{"compound": "polar orthorhombic (Pca21) HfO2 with Y on 6.25% of the cation sites and compensating vacancies on 1.56% of the O sites", "system": "stress-free, one quasi-random Hf30Y2O63 cell, uniform polarization reversal through the tetragonal structure", "method": "r2SCAN meta-GGA", "remark": "the same calculation in r2SCAN+rVV10 missed its lab check; the tetragonal structure is distorted; real films switch at far lower fields", "E_c,int from the path's maximum slope, forward direction [MV/cm]": 16.6, "intrinsic switching field from the maximum slope of the energy path, backward [MV/cm]": 12.5}
{"compound": "HfO2 in the polar orthorhombic Pca2_1 structure with Al replacing 6.25% and Sc replacing 6.25% of the cations, charge-balanced by vacancies on 3.12% of the O sites", "system": "stress-free, one quasi-random Hf28Al2Sc2O62 cell, uniform polarization reversal through the tetragonal structure", "method": "DFT-LDA", "remark": "the same calculation in r2SCAN+rVV10 missed its lab check; the tetragonal structure is distorted; real films switch at far lower fields", "E_c,int from the path's maximum slope, forward direction [MV/cm]": 9.6, "intrinsic switching field from the maximum slope of the energy path, backward [MV/cm]": 33.3}